DFT results

* Zn<sub>3</sub>SSe<sub>2</sub> (#36): SOGGA11 formation energy -0.60 eV per atom
* SrPt2Au3 (P6/mmm): DFT (PBEsol) formation energy -0.41 eV per atom
* HfSiSe (#129): PET-OMAD-S (machine-learned potential) formation energy -1.09 eV per atom
* KRbAu<sub>2</sub> (#123): r2SCAN+D3(BJ) formation energy -0.28 eV per atom
* GaAl<sub>3</sub>N<sub>3</sub>P (#8): DFT-LDA (remark: doubtful: it includes the strain energy of another functional's geometry) formation energy -0.97 eV per atom
* Al2HfN2 (R-3m): DFT-LDA (remark: doubtful: it includes the strain energy of another functional's geometry) formation energy -1.29 eV per atom
* Cu<sub>2</sub>InGaSe<sub>4</sub> (#121): DFT-LDA formation energy -0.43 eV per atom
* Sn<sub>3</sub>NiN (#63): HSE06 hybrid DFT formation energy 0.36 eV per atom
* TiHf<sub>2</sub>O<sub>6</sub> (#162): r2SCAN+rVV10 formation energy -3.48 eV per atom
* NbSiP (#129): PET-MAD-S 1.6 (machine-learned potential) formation energy -0.73 eV per atom
* Sr<sub>2</sub>Y<sub>2</sub>CuAgSe<sub>6</sub> (#38): HSE06 hybrid DFT formation energy -1.75 eV per atom
* NaLiCdTiO<sub>4</sub> (#82): RPA@r2SCAN formation energy -2.29 eV per atom
* K<sub>2</sub>AlH<sub>5</sub> (#123): PET-OMAD-S (machine-learned potential) formation energy -0.26 eV per atom
* BiSb<sub>3</sub>Te<sub>4</sub>I<sub>4</sub> (#156): HSE06+D3(BJ) formation energy -0.43 eV per atom
* KI<sub>2</sub> (#12): BLYP formation energy -1.12 eV per atom
* SrAg<sub>2</sub>Al (#166): DFT-LDA formation energy -0.28 eV per atom